PBEsol on HSE06 geometries gives an Ag atom occupying a Ga lattice site ($\mathrm{Ag_{Ga}}$) in wurtzite gallium(III) nitride (space group P6$_{3}$mc) (charge 0, spin 1, about Cs symmetry, nucleus: Ga with 4 N at 1.93 to 1.95 Å, 1.93 Å from the atom with the most spin, mean of 2 alike) (remark: the isotropic part lacks core polarization) a ⁶⁹Ga isotropic hyperfine coupling of -25.6 MHz and an axial hyperfine coupling constant b of ⁶⁹Ga (with A∥ = a + 2b) of -0.83 MHz.
PBEsol on HSE06 geometries gives a Ca–Ge defect pair ($\mathrm{Ca_{Ga}}$–$\mathrm{Ge_{Ga}}$) in monoclinic gallia (charge +1, spin 1/2, on the Ga site with 4 O at a mean 1.84 Å and the Ga site with 6 O at a mean 2.00 Å, about C1 symmetry, nucleus: Ga with 6 O at 1.94 to 2.09 Å, 4.4 Å from the atom with the most spin) (remark: the isotropic part lacks core polarization) a ⁶⁹Ga isotropic hyperfine coupling of -11.4 MHz and an axial hyperfine coupling constant b of ⁶⁹Ga (with A∥ = a + 2b) of 0.72 MHz.